Simulation summary

LiAgSe (P4/mmm)
functional: r2SCAN+D4
magnetization M: 0.0 Bohr magnetons per atom

fluorite TiO2 (Fm-3m)
functional: DFT-HSE06
computed VBM–CBM gap: 2.6 eV
experimental value: TiO2 (phase not stated): band gap = 3.03 eV (0 K, direct)

ThNi2Si2 (P4/nmm)
functional: DFT-r2SCAN
hardening of the highest Raman-active phonon for 1% linear compression: 19.5 cm^-1

LiHgGaTe3 (C2221)
functional: r2SCAN+rVV10
magnetization M: 0.0 Bohr magnetons per atom

TiMo2C2 (P-3m1)
functional: DFT-PBEsol
calculated density: 7.82 g/cm³
signed distance to the hull of all other phases (positive above): -30 meV/atom
density of states at the Fermi energy: 0.37 per eV per atom

CuNiO2 (Cmmm)
functional: r2SCAN+U
computed smallest direct gap: 1.00 eV

Ni4Be2Si (I4/mmm)
functional: DFT-r2SCAN
calculated density: 6.98 g/cm³
signed distance to the hull of all other phases (positive above): 130 meV/atom
atomization energy per atom: 4.77 eV per atom
density of states at the Fermi energy: 0.39 per eV per atom

Re2IrB6 (Cmcm)
functional: DFT-r2SCAN
calculated density: 12.73 g/cm³
atomization energy per atom: 6.93 eV per atom
density of states at the Fermi energy: 0.256 per eV per atom

LiTiZn2(3 3 1) surface (Fm-3m)
functional: DFT-PBEsol
surface energy per unit area: 1.6 J m-2

AgMg2AlS4 (I-42m)
functional: DFT-HSE06
computed VBM–CBM gap: 3.5 eV

ThIrSb (F-43m), temperature: 900, carriers: holes, doping: 19
functional: DFT-r2SCAN
effective polar-optical-phonon (POP) energy: 13 meV
longitudinal (P-wave) modulus fed into AMSET: 186 GPa

Ba2SnSbO6(10-11) surface (R3m)
functional: r2SCAN+rVV10
surface energy per unit area: 1.1 J m-2

LiRh2Ga3 (P-3m1), (01-12) surface
functional: DFT-PBEsol
E_vac − E_F: 4.5 eV

WAl3 (P63/mmc)
functional: DFT-r2SCAN
formation enthalpy: 0.0 eV per atom

CuBe2AlS4(1 2 1) surface (I-4)
functional: DFT-r2SCAN
surface energy per unit area: 0.9 J m-2

Ti2GeO6 (P42/mnm)
functional: r2SCAN+U
calculated density: 4.84 g/cm³
signed distance to the hull of all other phases (positive above): 27 meV/atom